Relaxed structures from a DFT study of randomly placed interstitial B atoms in Co (P63/mmc); 3.1 per 100 lattice sites, begun with parallel moments

They can include metastable forms, forms that only their symmetry keeps from distorting, and reference structures, such as a clean host or a free molecule. Many lattices were held, and may come from another functional. Learned potentials proposed many of the starting structures, and made any amorphous part.

A periodic cell (6 B and 192 Co atoms, net moment 292.4 μB), relaxed in PBEsol with the lattice free:
198
Lattice="11.1143 2.1352 3.9972 4.9412 -0.0022 -11.9947 -2.4765 12.846 -0.0001" pbc="T T T"
Co 4.958 1.428 -10.977
Co 7.395 1.415 -10.987
Co 6.155 3.567 -10.981
Co 4.952 5.714 -10.986
Co 6.152 7.843 -10.997
Co 3.712 7.851 -11.001
Co 4.929 9.987 -11.006
Co 3.719 12.126 -10.995
Co 11.026 9.341 -9.063
Co 3.722 0.717 -8.969
Co 6.176 0.704 -8.989
Co 4.941 2.847 -8.996
Co 7.377 2.845 -8.965
Co 9.856 2.844 -8.977
Co 12.264 2.89 -9.037
Co 3.727 4.992 -8.967
Co 6.171 4.996 -8.99
Co 8.626 4.996 -8.961
Co 11.107 4.983 -8.967
Co 2.471 7.14 -8.973
Co 4.93 7.137 -8.993
Co 7.374 7.12 -8.956
Co 3.677 9.258 -9.025
Co 6.156 9.261 -9.019
Co 8.624 9.27 -9.007
Co 2.495 11.404 -8.952
Co 4.927 11.42 -9.016
Co 7.407 11.422 -9.017
Co 9.851 11.434 -8.977
Co 6.163 13.581 -9.025
Co 8.613 13.556 -8.993
Co 9.859 7.147 -8.931
B 13.586 2.097 -7.959
B 12.353 8.56 -7.987
Co 4.841 9.939 -7.094
Co 7.481 9.932 -7.083
Co 6.157 12.231 -7.093
Co 4.944 1.426 -6.999
Co 7.394 1.439 -6.997
Co 9.855 1.436 -6.994
Co 3.736 3.578 -7.031
Co 6.173 3.575 -6.999
Co 8.64 3.56 -6.989
Co 11.096 3.574 -6.977
Co 2.464 5.705 -6.993
Co 4.944 5.715 -7.002
Co 7.408 5.702 -6.99
Co 9.869 5.692 -6.979
Co 12.345 5.701 -6.98
Co 14.83 5.708 -6.992
Co 3.689 7.837 -7.005
Co 6.157 7.837 -6.998
Co 8.626 7.832 -6.98
Co 2.451 9.984 -6.981
Co 9.875 10.001 -6.982
Co 1.23 12.129 -6.987
Co 3.686 12.143 -6.992
Co 8.627 12.125 -6.99
Co 11.104 12.133 -6.986
Co 13.595 12.132 -7.003
Co 13.586 3.656 -6.902
Co 11.028 7.806 -6.886
Co 13.676 7.797 -6.897
Co 12.352 10.096 -6.902
Co 9.762 14.22 -6.887
Co 12.448 14.213 -6.883
B 6.159 10.706 -5.996
Co 2.573 2.913 -5.118
Co 3.715 0.703 -5.007
Co 6.169 0.721 -5.002
Co 7.42 2.841 -5.003
Co 9.88 2.843 -4.989
Co 4.961 2.855 -5.019
Co 12.345 2.861 -4.979
Co 1.228 5.007 -5.012
Co 3.709 5.005 -5.028
Co 6.182 4.985 -5.018
Co 8.651 4.969 -5.003
Co 11.117 4.989 -4.996
Co 13.587 5.013 -4.973
Co 2.467 7.142 -5.015
Co 4.933 7.119 -5.011
Co 7.411 7.114 -5
Co 9.856 7.12 -4.963
Co 12.345 7.124 -4.969
Co 1.23 9.27 -5.004
Co 3.691 9.267 -5.01
Co 8.66 9.263 -4.994
Co 11.103 9.286 -4.97
Co -0.002 11.402 -4.997
Co 2.449 11.422 -5.004
Co 9.89 11.42 -4.992
Co 12.348 11.441 -4.966
Co 11.111 13.548 -4.973
Co 6.164 13.567 -4.994
Co 8.62 13.555 -4.958
Co 6.173 9.167 -4.917
Co 4.842 11.47 -4.901
Co 7.491 11.462 -4.907
B 1.28 2.163 -4.006
Co 2.443 5.742 -3.056
Co 4.936 5.684 -3.065
Co 4.961 1.4 -3.028
Co 7.42 1.415 -3.007
Co 6.19 3.546 -3.038
Co 3.703 3.556 -3.045
Co 8.648 3.557 -3.008
Co 11.107 3.558 -3.017
Co 13.599 3.557 -3.015
Co 7.438 5.705 -3.046
Co 9.866 5.708 -3.027
Co 12.347 5.717 -3.021
Co 3.697 7.842 -3.033
Co 6.186 7.807 -2.998
Co 11.11 7.848 -2.993
Co 1.234 7.858 -3.009
Co 8.643 7.855 -3
Co -0.005 9.995 -3.003
Co 2.449 9.995 -3.036
Co 4.928 9.988 -3.002
Co 7.437 9.989 -3.011
Co 9.882 9.991 -2.995
Co 12.344 9.985 -2.996
Co 1.239 12.115 -3.001
Co 3.681 12.137 -2.972
Co 6.176 12.138 -2.982
Co 8.663 12.136 -2.966
Co 11.106 12.124 -2.993
Co 9.876 14.248 -3.013
Co 7.404 14.27 -2.992
Co 2.566 1.365 -2.898
Co 1.234 3.678 -2.9
Co 4.934 2.762 -1.092
Co 12.356 2.752 -1.087
Co 3.576 5.028 -1.136
Co 6.266 5.014 -1.12
Co 11.044 5.04 -1.09
Co 4.932 7.028 -1.102
Co 3.605 9.315 -1.1
Co 6.259 9.311 -1.085
Co 1.254 0.701 -0.983
Co 3.733 0.684 -0.967
Co 2.461 2.845 -0.973
Co 7.43 2.83 -1.021
Co 9.873 2.839 -1.015
Co 0.001 2.865 -0.979
Co 1.208 5.034 -0.967
Co 8.658 4.987 -1.008
Co 0.006 7.148 -1.004
Co 2.446 7.144 -1.009
Co 7.443 7.124 -1.013
Co 9.877 7.142 -1.005
Co -1.24 9.292 -1.002
Co 1.208 9.284 -1.008
Co 8.665 9.283 -1.01
Co 11.124 9.27 -1.006
Co -0.005 11.417 -1.001
Co 2.454 11.417 -1
Co 4.93 11.428 -1.014
Co 7.422 11.419 -0.999
Co 9.881 11.416 -0.996
Co 3.709 13.549 -0.998
Co 8.637 13.546 -0.991
Co 6.175 13.55 -1.011
B 4.899 4.324 -0.029
B 4.925 8.548 0
Co 4.938 1.423 1.001
Co 7.407 1.409 0.983
Co 6.236 3.517 1.026
Co 11.047 3.514 1.033
Co 8.65 3.554 0.984
Co 2.457 5.706 1.008
Co 7.433 5.671 0.975
Co 9.874 5.711 0.997
Co 8.676 7.838 0.979
Co 11.11 7.866 0.991
Co 2.436 10.004 0.989
Co 7.428 10.009 0.978
Co 9.9 10.008 0.968
Co 4.898 10.112 1.038
Co 1.229 12.13 0.996
Co 6.176 12.112 0.962
Co 8.644 12.132 0.997
Co 3.684 12.157 0.999
Co 7.41 14.254 0.983
Co 9.883 14.251 1.001
Co 3.618 3.519 1.093
Co 4.944 5.801 1.126
Co 3.595 7.809 1.096
Co 6.28 7.801 1.061
Co 8.729 9.32 2.902
Co 6.166 13.456 2.898
Co 9.97 2.883 2.964
Co 8.655 4.977 2.999
Co 7.437 7.005 2.954
Co 9.889 7.123 3
Co 7.406 11.417 2.992
Co 8.652 13.544 2.996

A periodic cell (6 B and 192 Co atoms, net moment 292.9 μB), relaxed in PBEsol with the lattice free:
198
Lattice="1.2237 -2.1256 12.0162 -11.1127 -6.4144 0.0036 6.1727 -10.6867 -4.0213" pbc="T T T"
Co -4.938 -15.672 -3.059
Co -2.414 -15.649 -3.063
Co -3.614 -13.592 -3.119
Co 4.918 -11.423 -3.094
Co -1.212 -13.531 -3.016
Co 1.238 -13.534 -3.008
Co -0.012 -11.406 -3.002
Co 2.469 -11.395 -3.007
B -4.938 -12.944 -1.956
B 2.632 -8.683 -1.987
Co 4.616 -9.945 -1.252
Co -3.554 -16.347 -1.113
Co 1.22 -3.681 -1.123
Co -0.01 -14.255 -1.02
Co -2.448 -14.236 -1.006
Co 1.204 -12.152 -1.014
Co 3.656 -12.15 -1.011
Co -1.227 -12.107 -0.996
Co -7.411 -9.971 -1.011
Co -4.928 -9.95 -0.998
Co -2.469 -9.97 -1.002
Co -0.05 -9.981 -1.002
Co -6.147 -7.836 -1.014
Co -3.689 -7.842 -1.011
Co -1.236 -7.845 -1
Co 1.197 -7.826 -0.959
Co -2.448 -5.719 -0.974
Co -0.017 -5.721 -1.007
Co 2.447 -5.696 -1.007
Co -3.631 -12.069 -0.908
Co -6.23 -12.037 -0.919
Co -4.974 -14.464 -0.845
Co 2.319 -10.118 -0.817
Co 3.755 -7.706 -0.844
B -5.078 -16.823 -0.107
B 1.234 -2.161 -0.034
Co -2.463 -15.629 1.003
Co -3.689 -13.506 1.038
Co -1.235 -13.519 0.999
Co 1.222 -13.536 0.994
Co -7.421 -11.424 1.019
Co -4.931 -11.377 1.032
Co -2.448 -11.374 1.032
Co -0.003 -11.391 1.008
Co 4.858 -11.41 1.048
Co -6.145 -9.273 0.981
Co -3.693 -9.26 1
Co -1.238 -9.257 1.004
Co 1.2 -9.251 1.049
Co 3.705 -9.253 1.028
Co -7.386 -7.119 0.973
Co -4.904 -7.114 0.962
Co -2.463 -7.135 1.003
Co -0.007 -7.12 1.01
Co 2.45 -7.11 1.041
Co -9.885 -7.008 1.001
Co -6.157 -4.99 1.001
Co -3.694 -4.985 1.003
Co -1.245 -5 1.001
Co 1.227 -5.002 0.999
Co -2.49 -2.85 0.994
Co -6.148 -13.513 1.093
Co 2.449 -11.447 1.065
Co -8.558 -9.329 1.068
Co -0.09 -2.916 1.065
Co -4.911 -15.558 1.267
Co -8.726 -7.809 2.93
Co -6.075 -7.787 2.894
Co -3.68 -16.377 3.048
Co -1.25 -16.338 3.029
Co -2.47 -14.225 3.012
Co -0.016 -14.223 2.999
Co 2.452 -14.23 2.987
Co -6.169 -12.109 3.042
Co -3.697 -12.088 3.028
Co -1.24 -12.1 3.008
Co 1.213 -12.108 3.014
Co 3.687 -12.118 3.01
Co 6.166 -12.098 2.976
Co -7.384 -10.081 2.973
Co -4.919 -9.976 3.005
Co -2.459 -9.963 3.008
Co -0.009 -9.974 3.009
Co 2.456 -9.966 3.001
Co 4.909 -9.963 3.04
Co -3.681 -7.838 2.99
Co -1.224 -7.838 3.006
Co 1.227 -7.836 3.026
Co 3.699 -7.822 3.018
Co -7.376 -5.688 2.993
Co -4.916 -5.69 2.991
Co -2.465 -5.707 2.992
Co 0.001 -5.703 2.998
Co 2.456 -5.706 3.016
Co -3.715 -3.568 3.008
Co -1.268 -3.575 3.015
Co 1.207 -3.575 3.018
Co -0.061 -1.424 2.956
Co -4.93 -14.192 3.108
B -7.378 -8.521 4.027
Co -3.715 -17.797 4.976
Co -4.94 -15.66 5.001
Co -2.468 -15.654 5.006
Co -0.004 -15.647 4.996
Co -6.188 -13.53 5.029
Co -3.683 -13.525 5.026
Co -1.228 -13.526 5.009
Co 1.225 -13.511 5
Co 3.692 -13.524 4.976
Co -7.417 -11.415 5.026
Co -4.928 -11.414 5.015
Co -2.461 -11.395 5.012
Co -0.012 -11.384 5.007
Co 2.448 -11.378 4.979
Co 4.925 -11.387 4.971
Co -3.68 -9.289 4.981
Co -1.231 -9.255 5.01
Co 1.219 -9.255 5.003
Co 3.672 -9.24 4.976
Co -9.89 -7.093 5.037
Co -4.94 -7.122 4.972
Co -2.463 -7.132 4.98
Co -0.011 -7.123 5.003
Co 2.451 -7.117 5.006
Co -6.189 -4.952 4.98
Co -3.709 -4.977 4.983
Co -1.218 -4.979 4.968
Co 1.216 -4.99 5.001
Co -2.492 -2.857 5.007
Co -0.031 -2.839 4.996
Co -8.734 -9.296 5.083
Co -6.073 -9.317 5.111
Co -7.422 -6.996 5.111
Co 3.657 -12.126 6.921
Co 6.192 -12.121 6.875
Co 4.906 -9.934 6.895
Co -3.711 -7.936 6.912
Co -5.03 -5.642 6.914
Co -2.384 -5.645 6.899
Co -3.712 -16.387 6.969
Co -1.213 -16.38 6.961
Co -4.947 -14.226 6.991
Co -2.459 -14.237 6.999
Co -0.008 -14.235 7.005
Co 2.448 -14.22 7.034
Co -6.178 -12.11 7.016
Co -3.704 -12.101 7.006
Co -1.24 -12.112 7.009
Co 1.204 -12.106 6.987
Co -7.417 -9.979 7.017
Co -4.918 -10.005 7.04
Co -2.46 -9.986 7.012
Co -0.008 -9.971 7.006
Co 2.443 -9.963 6.979
Co -8.661 -7.826 7.023
Co -6.183 -7.826 7.024
Co -1.229 -7.844 7.004
Co 1.218 -7.837 6.994
Co 3.691 -7.818 6.982
Co 0.004 -5.698 7
Co 2.463 -5.698 6.992
Co 1.207 -3.565 7.009
Co -1.242 -3.548 6.984
B -3.696 -6.4 8.002
Co 5.001 -11.43 8.675
Co -5.04 -15.703 8.883
Co 2.395 -11.427 8.937
Co 3.679 -9.212 8.943
Co -0.042 -2.841 8.946
Co -6.198 -13.522 9.003
Co -3.712 -13.477 8.966
Co -1.235 -13.527 9.013
Co -7.413 -11.404 8.98
Co -4.949 -11.392 9.02
Co -2.477 -11.388 9.009
Co -0.022 -11.4 9.009
Co -6.166 -9.253 8.979
Co -3.697 -9.264 9.015
Co -1.224 -9.268 9.011
Co 1.213 -9.261 9.003
Co -8.661 -9.243 8.982
Co -7.43 -7.115 9.004
Co 0.01 -7.124 9.005
Co 2.458 -7.144 8.963
Co -1.231 -4.977 8.995
Co 1.212 -4.994 8.971
Co -5.025 -7.154 9.092
Co -2.38 -7.17 9.1
Co -3.71 -4.877 9.108
Co -7.335 -9.913 10.905
Co 1.136 -3.524 10.882
Co -8.643 -7.809 10.981
Co -6.175 -7.832 11.024
Co -3.705 -7.831 11.026
Co -4.951 -5.677 11.039
Co -2.47 -5.685 11.029
Co -0.035 -5.7 11.004
Co -1.277 -3.555 10.993

A periodic cell (6 B and 192 Co atoms, net moment 292.3 μB), relaxed in PBEsol with the lattice free:
198
Lattice="-4.9426 8.556 7.9981 -4.9423 -8.5533 7.9954 9.8859 0.0011 7.9972" pbc="T T T"
Co -0.001 -1.415 3.003
Co -1.243 0.711 3.019
Co 1.224 0.71 3.011
Co -2.462 -2.823 5.003
Co 0.014 -2.825 5.001
Co -1.234 -0.706 5
Co 1.232 -0.709 5.002
Co 3.7 -0.72 5.002
Co -2.465 1.435 4.999
Co 0 1.426 5.003
Co 2.466 1.394 4.972
Co -1.229 3.568 5.001
Co 2.472 2.733 6.891
Co -1.215 -3.539 7
Co 1.246 -3.533 6.992
Co -2.456 -1.407 6.99
Co -0.002 -1.418 6.993
Co 2.474 -1.419 6.989
Co 4.936 -1.426 7.013
Co -3.685 0.707 6.989
Co -1.229 0.719 6.991
Co 1.231 0.696 6.992
Co 3.715 0.693 7
Co 6.174 0.715 7.016
Co -0.006 2.841 6.993
Co -2.448 2.855 6.992
Co -3.702 4.999 7.002
Co -1.256 4.99 6.991
Co -2.549 -5.66 7.113
Co -3.618 -3.498 7.103
Co -4.95 -7.155 9.046
Co -2.498 -7.135 9.035
Co -1.242 -4.971 9.027
Co 1.239 -4.949 9.03
Co -4.934 -2.839 9.024
Co -2.439 -2.843 9.025
Co 0.01 -2.846 8.991
Co 2.475 -2.828 8.991
Co 4.944 -2.838 8.988
Co -3.693 -0.733 8.976
Co -1.23 -0.716 8.984
Co 1.24 -0.708 8.977
Co 3.705 -0.706 8.988
Co 6.185 -0.707 8.992
Co 8.649 -0.713 9.017
Co -2.448 1.422 8.977
Co 0.002 1.414 8.981
Co 2.474 1.413 8.984
Co 4.959 1.413 8.999
Co 7.42 1.42 9.007
Co -3.699 3.571 8.991
Co -1.257 3.564 8.987
Co -4.939 5.723 8.999
Co -2.494 5.698 9.007
Co -0.063 5.705 8.999
Co -3.708 7.842 9.015
Co -3.72 -4.987 9.057
Co -4.846 1.363 9.067
Co 1.147 3.526 9.074
Co 3.801 3.49 9.088
Co -1.247 -7.842 11.013
Co -4.949 -5.708 11.019
Co -2.476 -5.704 11.002
Co -0.009 -5.696 11.009
Co 2.441 -5.708 11.01
Co -6.179 -3.567 11.004
Co -3.703 -3.563 10.998
Co -1.225 -3.563 10.986
Co 1.246 -3.559 10.991
Co 6.193 -3.554 10.972
Co 3.702 -3.54 10.994
Co -4.929 -1.422 10.985
Co -2.469 -1.428 10.976
Co 0.013 -1.423 10.956
Co 2.472 -1.423 10.976
Co 4.953 -1.4 10.956
Co 7.413 -1.415 11
Co -6.161 0.683 11
Co -3.656 0.686 10.978
Co -1.223 0.709 10.964
Co 1.243 0.705 10.972
Co 3.71 0.714 10.975
Co 6.189 0.713 10.996
Co -0.027 2.84 10.992
Co 2.47 2.827 10.996
Co 4.975 2.828 11.021
Co 7.423 2.847 10.999
Co -4.915 2.862 10.982
Co -2.471 2.857 10.972
Co -6.175 5.048 10.994
Co -3.71 4.997 10.989
Co -1.25 4.994 10.995
Co 1.198 5 11.007
Co -2.489 7.129 11.013
Co -0.026 7.13 11.014
Co 3.701 4.918 11.086
Co 3.619 -5.038 12.929
Co 6.267 -5.031 12.901
Co 0.035 -2.844 12.94
Co 4.959 -2.752 12.903
Co -1.223 -0.75 12.913
Co 3.705 -0.718 12.949
Co -7.486 1.365 12.942
Co -4.847 1.376 12.906
Co -2.461 1.425 12.942
Co 0.035 1.423 12.942
Co 1.229 3.59 12.941
Co -6.154 3.675 12.907
Co -0.017 -7.125 13.018
Co 2.447 -7.146 13.022
Co -3.716 -5.002 12.974
Co -1.232 -4.998 12.971
Co 1.215 -5.001 12.989
Co -7.415 -2.847 12.997
Co -4.961 -2.839 12.963
Co -2.471 -2.85 12.953
Co 2.472 -2.842 12.984
Co -6.166 -0.733 13.006
Co -3.694 -0.726 12.988
Co 1.248 -0.709 12.972
Co 6.186 -0.688 12.99
Co 2.467 1.422 12.963
Co 4.96 1.417 12.976
Co -3.702 3.593 12.958
Co -1.24 3.583 12.966
Co 3.715 3.56 13.001
Co 6.213 3.582 12.974
Co -2.471 5.709 12.993
Co -0.011 5.705 12.998
Co 2.458 5.703 13.025
Co 4.949 5.689 13.031
Co 1.204 7.84 13.051
B 4.956 -4.277 14.006
B -6.16 2.15 14.005
Co -1.224 0.624 14.795
Co -3.802 -3.534 14.889
Co -1.153 -3.513 14.861
Co -2.49 -1.409 14.947
Co 0.027 -1.423 14.949
Co 3.71 0.612 14.896
Co -2.536 2.912 14.896
Co 0.047 2.905 14.902
Co 2.396 2.911 14.896
Co 5.047 2.901 14.9
Co 3.696 -7.861 15.015
Co 0.008 -5.709 15
Co 2.453 -5.719 15.004
Co 1.26 -3.582 14.958
Co -7.409 -1.445 15.021
Co -4.947 -1.427 14.999
Co 2.456 -1.424 14.983
Co 4.95 -1.419 14.984
Co -8.665 0.698 15.03
Co -3.708 0.71 14.989
Co 1.236 0.711 14.976
Co -1.237 5.013 14.99
Co 1.229 5.015 14.988
Co 3.704 5.013 15.007
Co 2.469 7.132 15.018
Co 4.94 7.128 15.026
Co 4.919 -5.802 15.108
Co 3.632 -3.511 15.093
Co -6.189 0.62 15.101
Co -4.866 2.926 15.106
B -2.445 -4.3 15.972
B -1.261 2.067 15.994
B 3.719 2.145 15.984
Co 0.087 -2.902 16.896
Co -1.263 -0.583 16.867
Co 1.266 -5.006 16.998
Co 3.701 -4.996 17.025
Co 2.467 -2.849 17.027
Co -2.622 -2.744 16.99
Co -6.199 -0.732 17.037
Co -3.768 -0.675 16.997
Co 1.235 -0.733 16.991
Co 3.708 -0.741 16.991
Co -4.977 1.435 17.027
Co 1.239 3.59 16.987
Co 2.46 5.728 16.995
Co -2.606 1.408 17.122
Co 0.086 1.4 17.109
Co 2.414 1.352 17.074
Co -1.237 3.648 17.055
Co 3.713 3.679 17.067
B -1.195 -2.074 18
Co 1.243 -3.57 18.996
Co 2.501 -1.421 19.008
Co -1.246 0.717 19.035
Co 1.237 0.688 19.042
Co 0.009 2.855 19.005
Co 2.481 2.856 18.962
Co -2.56 -1.354 19.106
Co 0.108 -1.381 19.133
Co -3.762 0.713 19.055
Co -1.237 -0.706 21.034
Co -0.018 1.412 21.024
Co 1.254 -0.721 21.065
